* NiCoW2Nb4 (space group #166), +1% biaxial strain in the (0001) plane: GGA-PBEsol V/N 16 Å^3/atom
* CdGeSe (space group #156): DFT-LDA Debye temperature from elastic constants 235.1 K